1. BaCu$_{4}$As$_{2}$ (R$\bar{3}$m, #166), (10$\bar{1}$0)-oriented surface, 6.0 Å slab: WC density of states within about 0.2 eV of the Fermi level 0.347 states/eV per atom
2. Ag$_{2}$Cu$_{4}$Al (R3m, #160): PBEsol density of states within about 0.2 eV of the Fermi level 0.303 states/eV per atom
3. Sr$_{2}$Cu (I4/mcm, #140): rev-vdW-DF2 density of states within about 0.2 eV of the Fermi level 0.844 states/eV per atom
4. Rh2ZnGe (Fm-3m), (110) surface, 8.4 Å film: r2SCAN+D3(BJ)-ATM density of states within about 0.2 eV of the Fermi level 0.485 states/eV per atom
5. Y$_{3}$Zn$_{2}$Si$_{4}$ (C2/m, #12), (010)-oriented surface, 8.1 Å slab: vdW-DF2 density of states within about 0.2 eV of the Fermi level 0.466 states/eV per atom
6. Ti$_{2}$NbMoC$_{4}$ (R$\bar{3}$m, #166): PBEsol density of states within about 0.2 eV of the Fermi level 0.378 states/eV per atom, shear modulus (Hill average) 204.9 GPa, Young's modulus (Hill average) 502.0 GPa, elastic constant C11 574.2 GPa, elastic constant C12 151.6 GPa, elastic constant C13 189.2 GPa
7. TiV2C2 (Immm), (010) surface, 8.0 Å film: HISS density of states within about 0.2 eV of the Fermi level 0.374 states/eV per atom
8. NiCu5 (P-3m1), (10-10) surface, 4.3 Å film: r²SCAN density of states within about 0.2 eV of the Fermi level 0.549 states/eV per atom, spin polarisation near the Fermi level -38.26 %, largest spin moment on one atom 0.643 μB
9. MgTiAu$_{4}$ (P4/mmm, #123), (101)-oriented surface, 12.7 Å slab: HSE06 density of states within about 0.2 eV of the Fermi level 0.452 states/eV per atom
10. LaRhPdP$_{2}$, (100) surface slab, ≈8-Å-thick layer, indices in the ordered crystal's lattice basis: WC density of states within about 0.2 eV of the Fermi level 0.607 states/eV per atom
11. Co$_{4}$ZnGa$_{3}$ (R$\bar{3}$m, #166): LDA density of states within about 0.2 eV of the Fermi level 0.348 states/eV per atom
12. Nb$_{3}$WMo$_{2}$, (001) surface slab, ~14 Å thick ({110} of the parent cubic lattice), outermost Mo replaced by Si: PBEsol density of states within about 0.2 eV of the Fermi level 0.783 states/eV per atom